Computed values

When a S-vacancy complex (V_{Si}–S_{Si}) in diamond cubic Si (charge +1, spin 1/2, about Cs symmetry, nucleus: Si with 4 Si at 2.35 to 2.36 Å, 5.92 Å from the atom with the most spin, mean of 2 alike) is calculated with r2SCAN on HSE06 geometries, the net unpaired spin inside the atomic Voronoi polyhedron is 0.016 electrons.